Simulation summary

Formula & Symmetry & Case & Theory & Remark & Result \\
\hline
Mg/Ru(10$\bar{1}$0) (single adatom) & - & - & transition-state theory on PBEsol & the same calculation in r2SCAN+rVV10 missed its lab check on barriers & rate per path of hopping in the second easiest direction (25 °C) 0.40 s⁻¹; rate per path of hopping in the second easiest direction (100 °C) 160 s⁻¹; rate per path of hopping in the second easiest direction (250 °C) 150000 s⁻¹; rate per path of hopping in the second easiest direction (400 °C) 6.5e+06 s⁻¹ \\
the fourth transition state in the aqueous cleavage of the Si-O bond of SiF3-OSi(OH)3 (a cluster model of SiO2) by H3PO4 & - & 1 further explicit water, etchant at 1 mol/L, associative path; at this point: Si-O breaks & B3LYP-D4/C-PCM & - & Si-O distance (bond to the leaving group) 3.210 Å; magnitude of the imaginary frequency 44 cm-1 \\
the fcc Rh(001) / 6.9 F atoms per nm² / fcc Rh(001) junction & - & listed from the bottom up, close-packed rows parallel & r²SCAN & an idealized interface & net Bader charge per area of the F -4.2 e/nm² \\
S vacancy near the interface of amorphous Al$_{2}$O$_{3}$ on one-layer MoS$_{2}$ & - & 1.5 Å into the monolayer MoS2 from interface 1, at a site bonded to 3 Mo & HSE06+D3(BJ) & one site in one model & net spin moment (charge state 0) 0.00 μB; shortest distance across the vacancy, Mo-Mo (charge state 0) 3.07 Å \\
amorphous HfO$_{2}$ with a surface fluorine density of 6.7 nm⁻² & - & O atom (bonded to C, and to Hf of the surface) of intact adsorbed acetic acid, coverage 0.84 per nm² & PBEsol ΔSCF on r2SCAN+rVV10 geometries & its lab check passed, but had no case like this; one small patch, and a learned potential made the glass; the surface is metastable, as it has a lower form; at best metastable, as a reacted form is lower; a bond of the surface opens & core-level O 1s binding energy (from the vacuum level of the adsorbate-free surface, calibrated to one measured line) 538.77 eV; core-level O 1s binding-energy shift (relative to the substrate's own line) 3.00 eV \\
θ-aluminum(III) oxide & C2/m, #12 & F-Mg pair ($\mathrm{F_{O}}$–$\mathrm{Mg_{Al}}$), charge -1, spin 1/2, on the O site with 3 Al at a mean 1.83 Å and the Al site with 6 O at a mean 1.93 Å, about C1 symmetry, nucleus: O with 4 Al at 1.80 to 1.98 Å, 1.8 Å from the atom with the most spin & HSE06 & this charge is never the stable one & net p spin on the atom (in its PAW sphere) 0.022 electrons \\
carborundum (SiC) & P6$_{3}$mc, #186 & scandium on the silicon sublattice at a threading edge dislocation with b = 1/3⟨11-20⟩, 4H polytype, Burgers vector 1/3⟨11-20⟩, line along [0001], glide plane (1-100), lowest core structure found, one defect per 10.1 Å of line & dielectric-dependent r2SCAN hybrid on r2SCAN geometries & the same calculation in r2SCAN missed its lab check in Si; may not be converged with the cell's size; a better reconstructed core would probably bind less & binding energy to the dislocation (positive if they attract, charge -1) 4.10 eV \\
extra Ir atom in organosilicate glass (SiCOH) with one methyl group to three Si & - & Fermi level at mid-gap & HSE06 on r2SCAN geometries & not checked against measurements; the glass is a bond-switching model & most stable charge state 0.00 e \\
regular Si atom (as a self-trapping site) near the interface of amorphous SiO2 on amorphous InGaZnO4 (model 2) & - & 6.1 Å into the amorphous SiO2 from interface 2, at a site bonded to 4 O & HSE06 & one site in one model & net spin moment (charge state 0) 0.00 μB \\
H/Al(110) (single adatom) & - & - & transition-state theory on r2SCAN+rVV10 & this method missed its lab check on barriers & rate per path of hopping in the second easiest direction (25 °C) 1.9e+06 s⁻¹; rate per path of hopping in the second easiest direction (100 °C) 4.1e+07 s⁻¹; rate per path of hopping in the second easiest direction (250 °C) 1.4e+09 s⁻¹; rate per path of hopping in the second easiest direction (400 °C) 9.8e+09 s⁻¹ \\
ordered Hf$_{0.5}$Zr$_{0.5}$O$_{2}$ & Pc, #7 & La-vacancy pair ($\mathrm{La_{Hf}}$–$\mathrm{Vac_{O}}$), an ordered alloy, in its lowest form at each charge & HSE06 & the supercell may bias an open shell's anisotropy; not checked against measurements & transition level above the valence band top at a hydrostatic volume change of -1.5% (+1/0) 3.928 eV; transition level above the valence band top at a hydrostatic volume change of +1.5% (+1/0) 3.924 eV; transition level above the valence band top at -2% biaxial strain in the (001) plane (+1/0) 3.979 eV; transition level above the valence band top at +2% biaxial strain in the (001) plane (+1/0) 3.896 eV; transition level above the valence band top at -1% strain under uniaxial stress along [100] (+1/0) 3.895 eV; transition level above the valence band top at +1% strain under uniaxial stress along [100] (+1/0) 3.950 eV \\
amorphous indium-gallium oxide (3:1 In:Ga) & - & In atom (bonded to 5 O; to 6 O without the defect; 2.23 Å from the defect) at an O vacancy (charge 0; the missing O was bonded to 4 In; nearest metals In at 1.7 Å, In at 2.2 Å, In at 2.4 Å, In at 2.8 Å and In at 3.3 Å) & HSE06 on r2SCAN geometries & such values missed their lab check, which had only other elements; a learned potential made the glass; it may ionize in a larger cell & quadrupole coupling C_Q of ¹¹⁵In 189 MHz \\